DFT results

Y4O4Br3Cl (I4mm) was studied in SevenNet-0 (machine-learned potential) (remark: doubtful: the cell and its end members may not have kept one structure), where its excess enthalpy over a mechanical mixture of P4/nmm YOCl and P4/nmm YOBr equals 2.799 meV atom⁻¹.